Computed values

Compound, Space group, System, Functional, "Distance from the Sc atom to its nearest neighbour, As (charge 0) [Å]", Displacement of the Sc atom from the lattice site (charge 0) [Å]
ordered In0.25Al0.75As, No. 215, "Sc substitutional on In, alloy with ordered site occupancies", r²SCAN, 2.61, 0.01